| Formula | Space group | Method | Remark | Result |
|---|---|---|---|---|
| MgPt2Zn2Ga2 | R-3m, rhombohedral | r2SCAN meta-GGA | - | platinum 5d density of states at the Fermi energy per eV per platinum atom 0.14; zinc 3d density of states at the Fermi energy per eV per zinc atom 0.007; gallium 4s density of states at the Fermi energy per eV per gallium atom 0.062; gallium 4p density of states at the Fermi energy per eV per gallium atom 0.34 |
| Sr2TiO(PO4)2 | Cc, monoclinic | r2SCAN meta-GGA | - | elastic modulus c44 62.9 GPa; elastic modulus c55 76.8 GPa; elastic modulus c66 38.6 GPa; elastic modulus c15 -19.3 GPa; elastic modulus c25 3.6 GPa; elastic modulus c35 6.9 GPa |
| CaAl2GeO6 | C2/c, monoclinic | r2SCAN meta-GGA | - | E(VB) − E(VB−1) 0.02 eV |
| Cu3Ta14S24 | P1, triclinic | r2SCAN meta-GGA | - | ΔEf -1.17 eV/atom |
| Ba2Cu3AmO6 | P4/mmm, tetragonal | r2SCAN meta-GGA | - | ΔEf -2.02 eV/atom |
| YZr3Ru4 | R-3m | r2SCAN meta-GGA | - | unscreened Drude plasma energy 5.03 eV; lowest-energy plasmon 11.59 eV; solar absorptance at zero transmittance 45 %; T_lum (film thickness 10 nm) 26 %; width of the hyperbolic region 0.00 eV; mean interband ε″ (800–2500 nm) 23 |
| magnesium orthosilicate | I-42d, tetragonal | r2SCAN meta-GGA | - | E(VB) − E(VB−1) 0.00 eV |
| Sr2MgRh4Ga3 | P-4m2, tetragonal | r2SCAN meta-GGA | - | calculated bandgap 0.00 eV |
| Sc2RhCuAl4 | Amm2, orthorhombic | r2SCAN meta-GGA | - | ΔEf -0.70 eV/atom |
| SrTeF6 | C2/m, monoclinic | r2SCAN meta-GGA | - | E_hull 137 meV per atom; cohesive energy of the solid 4.04 eV/atom; ρ 4.37 g/cm³; heat of formation with spin-orbit effects included -2.861 eV/atom |
| Ag2Nb4O7(SeO3)4 | P-1, triclinic | r2SCAN meta-GGA | - | ⟨q_Bader⟩(Ag) 0.75 e; ⟨q_Bader⟩(Nb) 2.90 e; ⟨q_Bader⟩(Se) 2.14 e; ⟨q_Bader⟩(O) -1.14 e |
| BaNi2Zn | Pmma, orthorhombic | r2SCAN meta-GGA | - | ρλ product along the least favorable axis 36.1 ×10⁻¹⁶ Ω m² |
| SrPd4In8 | I4/mmm | r2SCAN meta-GGA | - | ρλ product along the least favorable axis 21.1 ×10⁻¹⁶ Ω m² |
| double perovskite LiLa2MoO6 | - | HSE06 hybrid DFT | - | size of the largest magnetic moment inside any molybdenum atomic sphere 0.49 Bohr magnetons |
| Ga8Al | P-1, triclinic | r2SCAN meta-GGA | - | real permittivity ε′ at 633 nm -42; Im(ε) at 633 nm 34 |
| Ni3Al9Si | P6_3/mmc, hexagonal | r2SCAN meta-GGA | - | Fermi-level density of states 0.36 per eV per atom |
| Sr2MgReO6 | C2/m, monoclinic | r2SCAN meta-GGA | - | Re-projected spin moment magnitude from a calculation with spin-orbit coupling 0.44 Bohr magnetons; total spin moment M_spin with spin–orbit coupling (SOC) 0.96 μB per formula unit |
| ThPaSbN2 | I4mm, tetragonal | r²SCAN shifted to the HSE06 gap+SOC | - | calculated absorption onset relative to the band gap 0.09 eV; photon energy hν at the 10 per micron onset of direct absorption 0.87 eV; direct absorption coefficient at 589 nm 30 per μm; ideal solar conversion efficiency of a 0.5 micron thick PV cell without phonon-assisted absorption 10.1 % |
| La3CSe2 | C2/c, monoclinic | r²SCAN+rVV10 | - | Fermi-level density of states 0.34 per eV per atom |
| Ti2OsPdSb2 | I-42d, tetragonal | r2SCAN meta-GGA | - | volume 19.5 Å³/atom |
| PtInGa2 | Cmcm | r2SCAN meta-GGA | - | N(EF) with SOC 0.25 per eV per atom |
| BaSn2O2(OH)2 | P2_1/m, monoclinic | r²SCAN+rVV10 | - | effective mass of holes in the b direction 1.2 m_0; hole effective mass along a* 1.6 m_0; hole mass parallel to the c-axis 6.8 m_0 |
| C8H24Cl4N2Pd | P4_2/mnm, tetragonal | HSE06 hybrid DFT | - | calculated bandgap 3.44 eV |
| AgPdPtO4 | Imma, orthorhombic | r2SCAN meta-GGA | - | electron effective mass 0.84 m_0 |
| PtB | P-3m1 | r2SCAN meta-GGA | - | N(EF) with SOC 0.08 per eV per atom; cohesive energy including spin-orbit coupling 5.86 eV/atom |
| CaPd2Bi | Pmmn, orthorhombic | r2SCAN meta-GGA | elastically unstable | elastic modulus c11 121 GPa; elastic modulus c12 32.9 GPa; elastic modulus c13 34.6 GPa; elastic modulus c22 56.7 GPa; elastic modulus c23 25.0 GPa; elastic modulus c33 52.7 GPa |
| CrRu2Ir | P4/mmm | r2SCAN meta-GGA | - | reflection dip wavelength λ_dip 660 nm; reflectance at the dip 65 % |
| C10H17N3O5 | P-1 | r²SCAN+rVV10 shifted to the HSE06 gap | - | n(589 nm) at 47° from the b axis 1.56; principal refractive index at 589 nm (28° from a) 1.72; refractive index at 589 nm at 12° to the c axis 1.76 |
| Sr5Fe4WO15 | C2/m | r²SCAN+U | - | electron DOS mass mde 0.87 m_0; electron effective density of states (Nc) at room temperature 2e+19 cm^-3; energy distance to the next-lowest conduction band with the same spin orientation 0.68 eV; exchange splitting between the conduction band minima of the two spin channels 1.46 eV; hole effective mass mh* 0.92 m_0; hole density-of-states effective mass 1.9 m_0 |
| CrSiTe4 | C2/m, monoclinic | r²SCAN+rVV10 | - | EFG tensor eigenvalue Vzz for Cr -1.97 ×10²¹ V/m²; EFG asymmetry parameter η at the Cr site 0.76; absolute value of the nuclear quadrupole coupling constant of chromium 7.16 MHz; highest Cr NQR frequency 3.91 MHz; EFG tensor eigenvalue Vzz for Si -0.75 ×10²¹ V/m²; EFG asymmetry parameter η at the Si site 0.75 |
| CaY3Pt4 | Pm, monoclinic | r2SCAN meta-GGA | - | real permittivity ε′ at 633 nm 1.5; Im(ε) at 633 nm 16 |
| BiGa2O2(AsO4) | C2/c, monoclinic | r2SCAN meta-GGA | - | E(VB) − E(VB−1) 0.11 eV |